Calculated properties

At the transition-state theory on rev-vdW-DF2//r2SCAN+rVV10 level, the reaction O-H* + Ta(NMe2)5 → O-Ta(NMe2)4* + HNMe2 (Ta(NMe2)5 = pentakis(dimethylamido)tantalum) at a full inhibitor layer of bis(dimethylamino)dimethylsilane (bound by SiMe2(NMe2)2 + H* → SiC4H12N* + C2H7N; 0.7 per nm²) on model SiOCH: methylated a-SiO$_2$, 2.8 Si-CH$_3$ nm⁻², 1.4 OH nm⁻² (1.45 nm² supercell, gas pressure 10 Pa) (remark: not checked against measurements; from a constrained structure, not a true saddle; one patch of a glass that a learned potential made; the slab may have a lower form; with estimated vibrations) shows a log10 of the net rate per site in s⁻¹, ignoring competing reactions (150 °C) of -7.9, a log10 of the net rate per site in s⁻¹, ignoring competing reactions (250 °C) of -6.8 and a log10 of the net rate per site in s⁻¹, ignoring competing reactions (350 °C) of -6.0. According to transition-state theory on HSE06-D3(BJ)//r2SCAN+rVV10, the reaction SiH2I2 → SiH2I* + I* on amorphous Si3N4 with 4.3 NH2 and 4.3 NH per nm² (1.16 nm² cell, gas at 10 Pa) (remark: r2SCAN+rVV10 missed its lab check on sticking probabilities; its edge-sharing tetrahedra may be unusually reactive; one patch of a glass that a learned potential made; the adsorbed molecule has a nearly broken bond; the product can fall back, so it assumes a further step that takes 1 s; the slab has a lower form; with estimated vibrations) has a log10 of the net rate per site in s⁻¹, ignoring competing reactions (150 °C) of -0.4, a log10 of the net rate per site in s⁻¹, ignoring competing reactions (250 °C) of -2.1, a log10 of the net rate per site in s⁻¹, ignoring competing reactions (350 °C) of -4.2 and a log10 of the net rate per site in s⁻¹, ignoring competing reactions (450 °C) of -5.7. At the transition-state theory on HSE06-D3(BJ)//r2SCAN+rVV10 level, the reaction OH* + HexSH → C6H13S* + H2O (HexSH = hexanethiol) on amorphous HfO2 with 6.7 OH per nm² (1.19 nm² cell, gas at 10 Pa) (remark: r2SCAN+rVV10 missed its lab check on sticking probabilities; a higher saddle may lie on the way; an approximate top, which may be no true saddle; one patch of a glass that a learned potential made) shows a log10 of the net rate per site in s⁻¹, ignoring competing reactions (150 °C) of 4.4, a log10 of the net rate per site in s⁻¹, ignoring competing reactions (250 °C) of 4.3, a log10 of the net rate per site in s⁻¹, ignoring competing reactions (350 °C) of 4.3 and a log10 of the net rate per site in s⁻¹, ignoring competing reactions (450 °C) of 4.2. According to transition-state theory on HSE06-D3(BJ)//r2SCAN+rVV10, the reaction Hf(MeCp)2Me(OMe) → Hf(MeCp)2(OMe)* + Me* (Hf(MeCp)2Me(OMe) = methoxo(methyl)bis(methylcyclopentadienyl)hafnium) on bare noncrystalline Al$_2$O$_3$ (1.11 nm² supercell, gas pressure 10 Pa) (remark: r2SCAN+rVV10 missed its lab check on sticking probabilities; no saddle was found; one patch of a glass that a learned potential made; the adsorbed molecule has a nearly broken bond; the product can fall back, so it assumes a further step that takes 1 s) has a log10 of the net rate per site in s⁻¹, ignoring competing reactions (150 °C) of 4.1, a log10 of the net rate per site in s⁻¹, ignoring competing reactions (250 °C) of 4.1, a log10 of the net rate per site in s⁻¹, ignoring competing reactions (350 °C) of 4.0 and a log10 of the net rate per site in s⁻¹, ignoring competing reactions (450 °C) of 3.5. According to transition-state theory on r2SCAN+rVV10, the reaction EtI → C2H4* + I* + H* (in which further bonds part too; EtI = iodoethane) on bare (110) face of tungsten (1.13 nm² supercell, gas pressure 10 Pa) (remark: this method missed its lab check on sticking probabilities; a structure isn't fully relaxed; other bonds change too) has a log10 of the net rate per site in s⁻¹, ignoring competing reactions (150 °C) of 4.3, a log10 of the net rate per site in s⁻¹, ignoring competing reactions (250 °C) of 4.3, a log10 of the net rate per site in s⁻¹, ignoring competing reactions (350 °C) of 4.2 and a log10 of the net rate per site in s⁻¹, ignoring competing reactions (450 °C) of 4.2. According to transition-state theory on r2SCAN+rVV10, the reaction C3H10NSi* + H2 → C3H11NSi + H* at a full inhibitor layer of hexamethyldisilazane (bound by SiMe3(NHSiMe3) → SiC3H10N* + SiC3H9*; 1.3 per nm²) on bare Mo(110) (1.54 nm² cell, gas at 10 Pa) (remark: this method missed its lab check on layers' densities and losses; a barrierless path may exist; a higher saddle may lie on the way) has a log10 of the net rate per site in s⁻¹, ignoring competing reactions (150 °C) of -12.0, a log10 of the net rate per site in s⁻¹, ignoring competing reactions (250 °C) of -6.2, a log10 of the net rate per site in s⁻¹, ignoring competing reactions (350 °C) of -2.5 and a log10 of the net rate per site in s⁻¹, ignoring competing reactions (450 °C) of -0.1. According to transition-state theory on rev-vdW-DF2//r2SCAN+rVV10, the reaction MoCp2H2 → C10H11Mo* + H* (by C-H scission, with the H going to the surface's N; MoCp2H2 = bis(cyclopentadienyl)dihydridomolybdenum) on clean TiN(100) (1.16 nm² supercell, gas pressure 10 Pa) (remark: this method missed its lab check on sticking probabilities; a higher saddle may lie on the way; crowded by its periodic images; the adsorbed molecule has a nearly broken bond; the product can fall back, so it assumes a further step that takes 1 s; with estimated vibrations) has a log10 of the net rate per site in s⁻¹, ignoring competing reactions (150 °C) of -12.4, a log10 of the net rate per site in s⁻¹, ignoring competing reactions (250 °C) of -9.9, a log10 of the net rate per site in s⁻¹, ignoring competing reactions (350 °C) of -8.3 and a log10 of the net rate per site in s⁻¹, ignoring competing reactions (450 °C) of -8.3. At the transition-state theory on rev-vdW-DF2//r2SCAN+rVV10 level, the reaction HfCp(NMe2)3 → C11H22HfN3* + H* (by C-H scission; HfCp(NMe2)3 = (cyclopentadienyl)tris(dimethylamido)hafnium) at a full inhibitor layer of butanal (bound by butanal → C4H7O* + ½ H2; 3.8 per nm²) on bare (0001) face of ruthenium (1.57 nm² supercell, gas pressure 10 Pa) (remark: not checked against measurements; a product has no bond to the surface, and might desorb; an unconfirmed saddle; assumes that the H is carried off; with estimated vibrations) shows a log10 of the net rate per site in s⁻¹, ignoring competing reactions (150 °C) of -12.2, a log10 of the net rate per site in s⁻¹, ignoring competing reactions (250 °C) of -11.2 and a log10 of the net rate per site in s⁻¹, ignoring competing reactions (350 °C) of -10.5. According to transition-state theory on r2SCAN+rVV10, the reaction C2H5S* + H2 → EtSH + H* at a full inhibitor layer of ethanethiol (bound by EtSH → C2H5S* + ½ H2; 6.1 per nm²) on bare (111) face of copper (1.48 nm² supercell, gas pressure 10 Pa) (remark: this method missed its lab check on layers' densities and losses; a higher saddle may lie on the way) has a log10 of the net rate per site in s⁻¹, ignoring competing reactions (150 °C) of -8.4, a log10 of the net rate per site in s⁻¹, ignoring competing reactions (250 °C) of -6.2, a log10 of the net rate per site in s⁻¹, ignoring competing reactions (350 °C) of -4.8 and a log10 of the net rate per site in s⁻¹, ignoring competing reactions (450 °C) of -3.7.